{"compound": "NbAu2 (001)", "space_group": "Cmcm, #63", "system": "d_slab = 12.0 Å", "method": "DFT (LDA)", "work function [eV]": 5.18}